Computed values

Q: What does r²SCAN give for Ba2Cu7(AsO4)6 (space group P-1)?
A: The valence band effective density of states Nv at 300 K is 3.6e+20 cm^-3, the VB1–VB2 splitting in the spin channel of the VBM is 0.01 eV and the splitting between the highest spin-up and highest spin-down valence states is 0.31 eV.

Task: estimate the r2SCAN+rVV10 result for the Ba-Sc-Bi compound Ba3ScBi3 (space group Cmce).
Answer: calculated minimum direct band gap with spin-orbit coupling 0.63 eV

Task: estimate the r²SCAN result for YRhAl5 (space group P4/mmm).
Answer: single-crystal elastic constant C11 208 GPa, single-crystal elastic constant C12 38.9 GPa, single-crystal elastic constant C13 52.7 GPa, single-crystal elastic constant C33 211 GPa, single-crystal elastic constant C44 74.6 GPa and single-crystal elastic constant C66 56.9 GPa

Task: estimate the r²SCAN result for CuAu4Ga2 (space group R-3m).
Answer: 4p orbital population per Ga atom (occupied states) 2.6 and occupied Ga 4p band center relative to the Fermi level -4.17 eV

Task: estimate the r²SCAN result for the manganese rhodium zinc germanide MnRh4Zn2Ge (space group P4/mmm) (remark: metallic, and in good metals electrons carry most of the heat).
Answer: Pugh's ratio B/G 2.30, longitudinal speed of sound 5.50 km s⁻¹, transverse elastic wave velocity vt 2.89 km s⁻¹, mean acoustic wave velocity 3.23 km s⁻¹, Debye temperature θD 404 K and lower limit of lattice thermal conductivity 1.1 W/(m·K)

Task: estimate the r²SCAN result for the Hf-Pt-Au compound Hf6PtAu (space group Pm-3).
Answer: interband imaginary permittivity ε″ at 3 eV 9.9 and interband imaginary permittivity ε″ at 5 eV 7.1

Q: What does r2SCAN+rVV10 give for RbHS3 (space group P21)?
A: The 4p orbital population per Rb atom (occupied states) is 6.0, the centre of gravity of the occupied Rb 4p states with respect to the top of the valence band is -10.80 eV, the 1s orbital population per H atom (occupied states) is 0.7, the centre of gravity of the occupied H 1s states with respect to the top of the valence band is -6.36 eV, the 3p orbital population per S atom (occupied states) is 4.4 and the centre of gravity of the occupied S 3p states with respect to the top of the valence band is -3.41 eV.

Task: estimate the r²SCAN result for TiMo8 (space group I4/mmm).
Answer: unscreened Drude plasma frequency ħω_p 6.58 eV, minimum unscreened ħω_p over polarizations 6.38 eV, energy of the lowest plasmon mode 11.15 eV, −ε1/ε2 at 633 nm 0.00, solar absorptance αs (opaque) 34 % and visible light transmission (VLT) through a 10 nm film 14 %